Calculated properties

scalar-relativistic r2SCAN run on copper–gallium neutral-atom pair in isolation, μ < 0 if Ga is δ−, lowest-energy electronic solution found finished: μ at 0.6 Å separation = 0.65 D, μ at 0.7 Å separation = -0.20 D, μ at 0.8 Å separation = -0.08 D, μ at 0.9 Å separation = 0.02 D, μ at 1 Å separation = -0.86 D, μ at 1.1 Å separation = 0.55 D
ωB97M-V without VV10//ωB97X-D3(BJ) run on gaseous ZrCl2(OMe), name: dichloro(methoxo)zirconium finished: permanent dipole moment (PDM) = 3.40 D
PBE0-D3(BJ) run on gaseous Ti(C5Me5)I3 finished: dipole moment of the molecule, μ = 6.03 D, orbital energy of the HOMO = -6.78 eV, theoretical ε_LUMO − ε_HOMO = 3.99 eV, ZPE = 593.8 kJ/mol, standard molar entropy S°_m(298 K) = 607 J/(mol K), wavenumber of the strongest IR-active mode in the harmonic approximation = 3046 cm-1
PBE0-D3(BJ) run on gaseous Ir(acac)(chd), acac: acetylacetonato, chd: 1,3-cyclohexadiene finished: dipole moment of the molecule, μ = 1.60 D, orbital energy of the HOMO = -5.80 eV, theoretical ε_LUMO − ε_HOMO = 4.62 eV, ZPE = 627.4 kJ/mol, standard molar entropy S°_m(298 K) = 499 J/(mol K), wavenumber of the strongest IR-active mode in the harmonic approximation = 1628 cm-1
scalar-relativistic r2SCAN run on niobium–thallium neutral-atom pair in isolation, μ < 0 if Tl is δ−, lowest-energy electronic solution found finished: μ at 1.4 Å separation = -2.30 D, μ at 1.5 Å separation = -2.22 D, μ at 1.6 Å separation = -2.07 D, μ at 1.8 Å separation = -1.58 D, μ at 2 Å separation = -0.66 D, μ at 2.2 Å separation = -0.87 D
scalar-relativistic r2SCAN run on beryllium–iodine neutral-atom pair in isolation, μ < 0 if I is δ−, lowest-energy electronic solution found finished: μ at 0.125 Å separation = 2.93 D, μ at 0.15 Å separation = 2.96 D, μ at 0.2 Å separation = 2.49 D, μ at 0.25 Å separation = -2.77 D, μ at 0.35 Å separation = 3.63 D, μ at 0.4 Å separation = 3.80 D
ωB97X-D3(BJ) run on gaseous Ta(SiH2CH3)(CH3)2Cl2 finished: electric dipole magnitude = 1.54 D
PBE0-D3(BJ) run on gaseous Cr(CO)5 finished: dipole moment of the molecule, μ = 2.30 D, orbital energy of the HOMO = -7.08 eV, theoretical ε_LUMO − ε_HOMO = 3.70 eV, ZPE = 112.5 kJ/mol, standard molar entropy S°_m(298 K) = 430 J/(mol K), wavenumber of the strongest IR-active mode in the harmonic approximation = 2081 cm-1
rev-vdW-DF2 run on gaseous Ga2(C7H13N2)2(Me)4 (C7H13N2 has SMILES CC(C)[N-]C1=NCCC1), from the crystal with space group P21/c, 2 formula units per primitive cell, hypothetical packing copied from the Al analogue finished: magnitude of the molecular dipole = 0.00 D, Ga-N bond length (avg.) = 2.018 Å, Ga-C bond length (avg.) = 1.989 Å
ωB97X-D3(BJ) run on gaseous Hf(OOH)Cl3 finished: electric dipole magnitude = 2.51 D
ωB97M-V without VV10//ωB97X-D3(BJ) run on gaseous Hf(NMe2)2(OMe), name: bis(dimethylamido)(methoxo)hafnium finished: permanent dipole moment (PDM) = 0.40 D
PBE0-D3(BJ) run on gaseous ScCl3(AsH3) finished: dipole moment of the molecule, μ = 4.38 D, orbital energy of the HOMO = -8.78 eV, theoretical ε_LUMO − ε_HOMO = 6.71 eV, ZPE = 73.6 kJ/mol, standard molar entropy S°_m(298 K) = 418 J/(mol K), wavenumber of the strongest IR-active mode in the harmonic approximation = 460 cm-1
scalar-relativistic r2SCAN run on nitrogen–bromine neutral-atom pair in isolation, μ < 0 if Br is δ−, lowest-energy electronic solution found finished: μ at 0.125 Å separation = 0.51 D, μ at 0.15 Å separation = 0.31 D, μ at 0.2 Å separation = -4.73 D, μ at 0.25 Å separation = -3.90 D, μ at 0.3 Å separation = -0.32 D, μ at 0.35 Å separation = 0.21 D
ωB97M-V without VV10//ωB97X-D3(BJ) run on gaseous HfCp(NMe2)3, name: (cyclopentadienyl)tris(dimethylamido)hafnium finished: permanent dipole moment (PDM) = 0.35 D
scalar-relativistic r2SCAN run on an isolated pair of neutral Ne and Ba atoms, lowest electronic state found, positive if the Ba end is positive finished: μ at 1.2 Å separation = 0.74 D, μ at 1.3 Å separation = 0.22 D, μ at 1.4 Å separation = -0.13 D, μ at 1.5 Å separation = -0.38 D, μ at 1.6 Å separation = -0.55 D, μ at 1.8 Å separation = -0.79 D
ωB97M-V without VV10//ωB97X-D3(BJ) run on gaseous AlHEt, name: ethylhydridoaluminium finished: permanent dipole moment (PDM) = 0.69 D